Crystal, Space group, Case, Functional, Remark, Result
Cd6SSe3Te2, Pm, -, HSE06, -, computed width of the largest electronic gap close to E_F 0.944 eV; computed HOMO-LUMO gap 0.944 eV
tetragonal Ga2BaGe2, No. 139, -, r2SCAN, -, unit cell dimension a 4.460 angstrom; unit-cell parameter c 11.86 angstrom; density 5.943 g/cm^3; mean nearest-neighbour (NN) spacing 2.810 angstrom; shortest interatomic distance d_min 2.632 angstrom
trigonal RuTa2, No. 164, "Hf dopant on a Ta site (next to 5 Ru and 3 Ta), 1 out of 24", r2SCAN, -, unit cell dimension a 4.534 angstrom; unit-cell parameter c 5.521 angstrom; average of the 8 shortest interatomic distances from the doping site 2.798 angstrom; change in average atomic volume 0.440 %
monoclinic CdCaI4, No. 12, "neutral O interstitial, 36-atom simulation cell, with respect to the elemental phases", rVV10, -, E_f -0.8 eV
Ga6Te5Se, -, "Hg dopant on a Ga site (site 2 of 6) in a sheet, 1 out of 18", LDA, doubtful, WF 5.1 eV
orthorhombic Ir4SiGe, No. 31, -, r²SCAN+SOC, -, "near-Fermi-level density of states (DOS, window half-width ≈ 0.4 eV) 0.491 states/eV per atom"
tetragonal CrV3(110) surface, No. 123, 6.2-Å-thick slab, r2SCAN, -, mean nearest-neighbour (NN) spacing 2.480 angstrom; film thickness (nucleus to nucleus) 4.115 angstrom; shortest interatomic distance d_min 2.448 angstrom
tetragonal Sn4Zn3CuBa2, No. 115, "neutral He interstitial, 30-atom simulation cell, with respect to the elemental phases", r2SCAN, -, E_f 1.3 eV